DFT results

PBEsol run on VTaCSi (space group P-3m1), neutral Ta vacancy, 32-atom cell finished: density of states within about 0.4 eV of the Fermi energy = 0.463 states/eV per atom